DFT results

Formula & System & Functional & Remark & Interlayer relaxation between cation layers 7 and 8 relative to the bulk (numbered from the positive polar surface) [%] & Interlayer relaxation between cation layers 8 and 9 relative to the bulk (numbered from the positive polar surface) [%] & Interlayer relaxation between cation layers 9 and 10 relative to the bulk (numbered from the positive polar surface) [%] \\
\hline
free-standing (111) slab of polar orthorhombic (Pca21) Hf$_{0.5}$Zr$_{0.5}$O$_{2}$ with 10 cation layers & polar axis: c, ordering: alternate Hf/Zr planes, positive face: F⁻ added, negative face: O → F, count on each face: 1 per 45 Å² cell & r²SCAN+rVV10 & not checked against measurements & 0.0 & 0.1 & -0.4 \\